With r2SCAN+rVV10, we obtain for arsenic in an interstitial position in Ge4SeS3 [No. 2] (chemically ordered alloy) a shortest As–Ge bond length, q = +3 of 2.45 angstrom and a shortest As–S bond length, q = -1 of 2.18 angstrom.